Calculated properties

Formula	Theory	Remark	Result
NbB on InGaP2(110)	r2SCAN meta-GGA	-	areal energy density of the interface 1.08 J m-2
Fm-3m Fe3Al(111) on P63/mmc Ti(0001)	r²SCAN+rVV10	-	shortest interatomic distance across the interface 2.16 angstrom
Sb$_2$Se$_3$(100) [Pnma]/GeTe(100) [Fm$\bar{3}$m]	r²SCAN+rVV10	-	work of interfacial separation 0.27 J m-2; shortest interatomic distance across the interface 2.98 angstrom; interfacial dipole -0.08 eV
ZrN(100) [Fm$\bar{3}$m]/CaO$_2$(001) [I4/mmm]	r²SCAN+rVV10	-	shortest interatomic distance across the interface 1.96 angstrom; interfacial dipole -3.56 eV
AuZn(100) [Pm$\bar{3}$m]/BaHCl(001) [P4/nmm]	r²SCAN+rVV10	this method failed a lab check: work of separation	work of interfacial separation 0.52 J m-2
C2/c SrGeO3(10-1) on P42/mnm MgH2(110)	r²SCAN+rVV10 with HSE06 band edges	-	valence band discontinuity ΔE$_v$ (positive if higher in SrGeO$_3$) -2.03 eV; conduction band discontinuity ΔE$_c$ (positive if higher in SrGeO$_3$) -1.65 eV
F-43m InAs(110) on P-4m2 InGaSb2(100) [zincblende (110)], fit 3	HSE06 hybrid DFT	this method missed its lab check	valence band discontinuity ΔE$_v$ (positive if higher in InAs) -0.70 eV; conduction band discontinuity ΔE$_c$ (positive if higher in InAs) -0.53 eV
Au$_2$Ga/AlAs(001)	r²SCAN with HSE06 band edges	this method failed its lab check	Schottky barrier to the conduction band 1.12 eV; Schottky barrier to the valence band 0.87 eV
Rh/AlGaSb$_2$(110)	r2SCAN meta-GGA	-	areal energy density of the interface -0.90 J m-2
AlGaN$_2$(010) [Pmc2$_1$] [wurtzite (10-10)]/GeS(100) [Pnma]	r²SCAN+rVV10	-	work of interfacial separation 1.22 J m-2; shortest interatomic distance across the interface 1.96 angstrom; interfacial dipole 0.08 eV
Si$_{0.8}$Er$_{0.2}$O$_{1.9}$/GaN	r²SCAN with hybrid band edges	a learned potential made the glass; this method failed a lab check: barrier for electrons; 4f levels left out	conduction band discontinuity ΔE$_c$ (positive if higher in Si$_{0.8}$Er$_{0.2}$O$_{1.9}$) 3.54 eV
Sb$_2$Te$_3$(0001) [R$\bar{3}$m]/SnS$_2$(0001) [P$\bar{3}$m1]	r²SCAN+rVV10	-	work of interfacial separation 0.24 J m-2; shortest interatomic distance across the interface 3.58 angstrom; interfacial dipole -0.53 eV